DFT results

According to SOGGA, the Mg_Cu defect in stannite-type Cu2CdGeTe4 (1 in 8) has a substitution energy E_sub of -0.74 eV. At the optPBE-vdW level, a neutral In-on-La antisite in LaInO (P4/nmm) (24-atom cell, from the pure elements) (remark: doubtful: it includes the strain energy of another functional's geometry) shows an E_form of 4.24 eV.